First-principles data

With PBEsol+D3(BJ), we obtain for CS₂ in Pbcn, No. 60 a harmonic average of the effective mass of holes over crystal directions of 1.541 m_e. Calculations on HfZr3Co4Pd4In4 in P-43m with MACE-MPA-0 (machine-learned potential) yield a ΔE_f of -0.43 eV per atom. With r²SCAN, we obtain for NiMnSb2O8 in Cmmm a volume per atom of 10.7 Å³ per atom. With rev-vdW-DF2, we obtain for In3GaSe4 in P3m1 (-1.6% uniaxial strain along [11-20]) (remark: doubtful: the gap is so narrow that the bands may be inverted) a conduction-band effective mass of 0.06 m_e.